Q: What does rev-vdW-DF2 give for the reaction Al(N(CH3)2)3I* → Al(N(CH3)2)3* + I* on Al-terminated D023-ZrAl3(110) (remark: this method puts whole depositions too far uphill)?
A: The reaction energy with each species adsorbed separately is -0.69 eV.

Q: What does rev-vdW-DF2 give for the reaction CH3CHNH* → CH3CNH* + H* on Pt(111)?
A: The length of the breaking C-H bond in the transition state is 1.35 Å, the abs(ν_imag) at the TS, rigid slab is 766 1/cm, the net Bader charge of the adsorbate at the transition state is 0.03 e and the ΔZPE‡ (forward) is -0.19 eV.

Q: What does HSE06 give for a substitutional Fe impurity at the Al site (FeAl) in AlN (aluminium nitride) (charge -1, spin 2, about Cs symmetry, nucleus: Al with 4 N at 1.84 to 1.91 Å, 3.11 Å from the atom with the most spin, mean of 2 alike)?
A: The quadrupole coupling constant CQ(²⁷Al) is -4.47 MHz, the asymmetry parameter of the electric-field-gradient (EFG) tensor is 0.40, the ∫(ρ↑ − ρ↓) dV over the atom's Voronoi cell is 0.008 electrons, the s contribution to the site's PAW-sphere spin magnetisation is 0.001 electrons, the p-projected spin magnetization within the atom's PAW sphere is 0.001 electrons and the d-projected spin magnetization within the atom's PAW sphere is 0.002 electrons.

Task: estimate the HSE06 result for interstitial B near the interface of amorphous Al2O3 on amorphous InGaZn4O7 (1.2 Å into the amorphous InGaZn4O7 from interface 1, bonded to 3 O at charge +3, bonded to 3 O at charge +1) (remark: one site in one model; a metastable level; the glass itself may hold the carrier; includes a wider rearrangement of the stack; not converged with the cell's size; its depth differs with its charge; this method missed its lab check; includes rebonding).
Answer: vertical charge transition level above the VBM of amorphous InGaZn₄O₇ (charge +1 → +2) 1.34 eV, relaxation energy after the vertical transition from charge +1 to +2 0.22 eV and configuration coordinate displacement ΔQ for the +2/+1 transition 29.6 amu^½ Å

Task: estimate the RPBE result for Si diffusion along the coherent interface of Rh(111) with Ru(0001) (matched at 1:1 surface cells, rotated by 0°, Ru strained by -0.6% and -0.6%) (remark: the same calculation in r2SCAN missed its lab check; an idealized interface).
Answer: relative energy of substitutional Si, referenced to the most stable Si state there 0.00 eV and relative energy of the substitutional Si–vacancy pair on Rh sites, referenced to the most stable Si state there 1.53 eV

Q: What does r2SCAN give for the 11 O atoms (those within 4 Å of the defect) at an O vacancy (charge 0; the missing O was bonded to 2 In and 1 Ga; nearest metals Ga at 1.6 Å, In at 2.0 Å, In at 2.3 Å, In at 3.6 Å and In at 3.7 Å) in a-InGaO (In:Ga = 1:1) (remark: not checked against measurements; a learned potential made the glass)?
A: The mean initial-state ΔEB(O 1s) relative to the same atoms with no defect is 0.05 eV.

Task: estimate the r2SCAN+rVV10 result for GaN(101̄0) with 1.0 × 10¹⁴ OH cm⁻² replaced by Br, starting from one OH per top Ga and one H per top N (0.99 nm² cell).
Answer: vacuum level offset between the modified and unmodified surfaces (modified minus unmodified), referenced to the bulk-like region of the slab 0.27 eV

Task: estimate the r2SCAN+rVV10//rev-vdW-DF2 result for MoF₅(ads) → MoF₄(ads) + F(ads) on Mo₃Si(110) (Si termination, Cl precoverage 7.4 nm⁻²) (1.35 nm² cell) (remark: the same calculation in rev-vdW-DF2 missed its lab check on clean surfaces' barriers; the layer rearranges into a higher form than its reference, and a lower one may exist; it may split as it lands; the saddle has no imaginary mode on a rigid slab).
Answer: ETS − EIS, with the adsorbed reactant as initial state 0.65 eV